DFT results

crystal, space group, case, theory, net magnetic moment [μB per atom]
MnRuCoSn, F-43m, -, DFT-LDA, 1.0
MnFe2Ni3, Amm2, "(110) slab, 4.9 Å film", DFT (PBEsol), 1.9
Mg2ZnNiF8, P-1, -, DFT-LDA, 0.2
IrNi4, -, "(100)-oriented film, about 8 Å thick ({310} on the underlying cubic axes), with Cu for the outermost Ni", vdW-DF-cx, 0.4
NaNiO2, P21/c, "(010) slab, 6.0 Å film", DFT (r2SCAN), 0.2
VNi5P, P4/mmm, -, DFT (PBEsol), 0.1
Co5NiGa6, Cmmm, -, DFT (r2SCAN), 0.3
Rb2MnI6, Fm-3m, "(111) surface, 19.2 Å film", DFT (r2SCAN), 0.3